Computed values

* SrZn$_2$Sb$_2$ in P$\bar{3}$m1, #164, substitutional holmium on the strontium site: r2SCAN+rVV10 with HSE06 band edges (remark: 4f levels left out) (+/0) level relative to the valence band maximum 0.37 eV, (+/0) level's depth below the conduction band minimum 0.01 eV
* LaNb$_3$O$_9$ in C2/m, #12, La_Nb + Nb_La antisite pair, charge: 0: r²SCAN (remark: Another defect let the crystal relax to a form that is 3 meV per atom lower, so the crystal is unstable at 0 K) antisite pair formation energy (nearby sites) 2.69 eV